Computed values

- I4/mmm CaO2(001) on R-3m NaRhO2(0001): r2SCAN+rVV10 with HSE06 band edges valence band step from NaRhO₂ to CaO₂ -2.83 eV, conduction band step from NaRhO₂ to CaO₂ -0.970 eV
- film of TaC(100) on Bi(0001): r2SCAN+rVV10 work of separation per unit area 0.711 J/m², d_min (film–substrate) 2.91 Å, work function of TaC minus that of Bi -0.501 eV
- film of TeO₂(110) on SrWO₄(112): r2SCAN+rVV10 work of separation per unit area 0.773 J/m², d_min (film–substrate) 2.49 Å, interfacial dipole energy -0.441 eV
- film of Sb(0001) on CaAl₄O₇(110), fit 2: r2SCAN+rVV10 d_min (film–substrate) 2.15 Å, interfacial dipole energy 0.800 eV
- CuBC₄N₄ (space group P-43m): DD-r2SCANH with spin-orbit coupling calculated band-gap energy 6.3 eV
- 1L-MoSeTe/1L-In2Se3-tet: HSE06 with r2SCAN's spin-orbit shift calculated band gap of In₂Se₃-tet 1.50 eV, calculated band gap of MoSeTe 1.59 eV
- P21/c Co2Al9(001) on Fm-3m NdSe(100): r2SCAN+rVV10 work of separation per unit area 1.87 J/m², d_min (film–substrate) 2.34 Å, work function of Co₂Al₉ minus that of NdSe 2.05 eV
- scandium selenide ScSe₅ (space group Cmcm): r2SCAN r2SCAN work of adhesion to Ag(001) 0.66 J/m², interfacial energy with Ag(001) (r2SCAN) 0.37 J/m², wetting ratio W_ad/2γ with Ag(001) (r²SCAN) 0.33
- film of SrTl(110) on rhombohedral BaTiO₃(11-20): r2SCAN+rVV10 (remark: this method failed a lab check: work of separation) work of separation per unit area 1.69 J/m²
- Sr₃(AsO₄)₂ (space group R-3m): r2SCAN net spin moment 0.0 μB/atom
- barium zinc sulfide BaZnS₂ (space group Pnma): G0W0 with spin-orbit coupling calculated band-gap energy 3.4 eV
- film of Bi₂Te₂S(0001) on HfO₂(010) [Pbca]: r2SCAN+rVV10 work of separation per unit area 0.384 J/m², d_min (film–substrate) 2.95 Å, interfacial dipole energy -0.596 eV
- film of Pb(100) on Au(111): r2SCAN+rVV10 work of separation per unit area 1.67 J/m², d_min (film–substrate) 2.87 Å, work function of Pb minus that of Au -1.44 eV
- AlPO₄(0001) with an Y₆WO₁₂(10-11) overlayer: r2SCAN+rVV10 with HSE06 band edges valence band step from AlPO₄ to Y₆WO₁₂ 1.62 eV, conduction band step from AlPO₄ to Y₆WO₁₂ -1.80 eV
- P63/mmc Cr2AlC(0001) on P6/mmm YbSi2(10-11): r2SCAN+rVV10 work of separation per unit area 3.73 J/m², d_min (film–substrate) 2.32 Å
- MoSe₂(0001) with a MnF₂(101) overlayer: r2SCAN+rVV10 with HSE06 band edges valence band step from MoSe₂ to MnF₂ -1.23 eV, conduction band step from MoSe₂ to MnF₂ 2.18 eV
- film of Li₂Se(110) on Sr₃SiO(100): r2SCAN+rVV10 work of separation per unit area 0.746 J/m², d_min (film–substrate) 1.93 Å, interfacial dipole energy 0.920 eV
- Sb₁₀Se₃ (space group R-3m): r2SCAN+rVV10 net spin moment 0.0 μB/atom
- Ti₆Ge₂C (01-14) surface (space group P-3m1): r2SCAN surface energy per unit area 1.9 J/m²
- HfSe₂ monolayer in contact with V(110): r2SCAN+rVV10 (remark: the sheet didn't stay whole) energy per unit area to separate the interface into unrelaxed slabs 2.04 J/m², interlayer distance 2.03 Å, WF of the contact 5.05 eV, vacuum level shift on adding the 2D layer -0.366 eV
- C2/c SrAl4O7(100) on P42/mnm GeO2(100): r2SCAN+rVV10 work of separation per unit area 1.02 J/m², d_min (film–substrate) 1.81 Å, interfacial dipole energy -2.45 eV
- P-3m1 Ni2In3(0001) on I4/mmm MoSi2(110): r2SCAN+rVV10 work of separation per unit area 2.14 J/m², d_min (film–substrate) 2.59 Å, work function of Ni₂In₃ minus that of MoSi₂ 0.185 eV
- 1L-Ca(OH)₂/1L-MoO₃: HSE06 with r2SCAN's spin-orbit shift (remark: unreliable, as it has next to no gap) calculated band gap of MoO₃ 3.04 eV, calculated band gap of Ca(OH)₂ 5.13 eV
- film of PdCoO₂(0001) on InGaSb₂(100) [zincblende (110)]: r2SCAN+rVV10 d_min (film–substrate) 2.48 Å, interfacial dipole energy 0.154 eV
- Cu₂CdSiTe₄(110) with a LiPb(11-20) overlayer: r2SCAN+rVV10 with HSE06 band edges (remark: this method failed a lab check: a barrier's change between two metals on one substrate) Φ_Bn 0.727 eV, Φ_Bp 0.413 eV
- tetragonal BaTiO₃(100) with a WS₂(0001) overlayer: r2SCAN+rVV10 with HSE06 band edges valence band step from BaTiO₃ to WS₂ 1.61 eV, conduction band step from BaTiO₃ to WS₂ -0.167 eV
- MoSSe monolayer (Se side down) in contact with NiAl(110): r2SCAN+rVV10 with HSE06 band edges (remark: this method failed a lab check: a barrier's change between two contacts, against spectra) Φ_Bn 0.783 eV, Φ_Bp 1.16 eV
- film of BaSiO₃(001) on MoSe₂(0001): r2SCAN+rVV10 work of separation per unit area 0.323 J/m², d_min (film–substrate) 3.04 Å, interfacial dipole energy -0.420 eV
- film of ZrB₁₂(110) on Gd₂Sn₂O₇(110): r2SCAN+rVV10 (remark: this method failed a lab check: work of separation) work of separation per unit area 1.85 J/m²
- P-4m2 AlInP2(001) [zincblende (100)] on P4/nmm PbClF(001): r2SCAN+rVV10 work of separation per unit area 0.587 J/m², d_min (film–substrate) 2.85 Å, interfacial dipole energy -0.191 eV
- film of Bi₂Te₂S(0001) on HfS₂(0001): r2SCAN+rVV10 work of separation per unit area 0.244 J/m², d_min (film–substrate) 3.59 Å, interfacial dipole energy -0.154 eV
- film of Ni₅Ge₃(100) on Ca₄As₂O(001): r2SCAN+rVV10 (remark: this method failed a lab check: work of separation) work of separation per unit area 2.10 J/m²